* a-SiO2 with a surface OH coverage of 4.1 per nm², reaction O-H* + MoCp2H2 → O-MoH(C5H5)2* + H2 (MoCp2H2 = bis(cyclopentadienyl)dihydridomolybdenum) at a full inhibitor layer of bis(dimethylamino)dimethylsilane (bound by SiMe2(NMe2)2 + H* → SiC4H12N* + C2H7N; 2.1 per nm²), 1.45 nm² cell: rev-vdW-DF2//r2SCAN+rVV10 (remark: not checked against measurements; one patch of a glass that a learned potential made; the slab has a lower form) reaction energy (from the separated reactants to the adsorbed products) 0.46 eV
* complex of one NH3 molecule with a free-standing hexagonal BN monolayer whose pore (one missing six-atom ring) is lined by 6 H atoms, one per rim atom: r2SCAN+rVV10 (remark: r2SCAN+rVV10 missed its lab check on the few such cases measured; the gas bonds to the opening on its way, and may stay there; the molecule can also react with the sheet) energy relative to the free gas (at the transition state for passing through) 1.20 eV, barrier to pass through the sheet from its physisorption well 1.45 eV
* gaseous RuOI⁻, quintet, anion of: iodooxoruthenium: B2GP-PLYP-D3(BJ)//ωB97X-D3(BJ) (remark: the singlet is spin-contaminated, so the true gap may differ much) electronic energy of the singlet relative to the quintet 0.51 eV
* dissociation of adsorbed CH3C(C)CH2 into adsorbed CH3CC and CH2 on the Al-terminated Al3Ta(110) surface: harmonic transition-state theory on optB88-vdW//rev-vdW-DF2 (remark: the same calculation in rev-vdW-DF2 missed its lab check on barriers) log10 of the forward rate constant in s⁻¹ (200 °C) 1.3, log10 of the forward rate constant in s⁻¹ (300 °C) 3.5, log10 of the forward rate constant in s⁻¹ (400 °C) 5.0, log10 of the backward rate constant in s⁻¹ (300 °C, per site at unit coverages) 6.2